Computed values

We ran r²SCAN with hybrid band edges on a Zr0.9La0.1O1.67N0.19 gate dielectric on GaN (remark: a learned potential made the glass) and found that its ΔEv (semiconductor relative to the insulator) is 0.504 eV.